Calculated properties

CrB-type niobium monoboride; HSE06+D3; Debye characteristic temperature: 823 K [expt.: Debye temperature 566 K (0 K)]
triclinic In<sub>2</sub>O<sub>16</sub>Rb<sub>2</sub>Te<sub>6</sub> in P-1; r2SCANh; cell parameter a: 5.789 angstrom; lattice constant b: 7.645 angstrom; unit-cell edge length c: 11.195 angstrom; α: 79.26 deg; unit cell parameter beta: 89.45 deg; interaxial angle gamma: 71.32 deg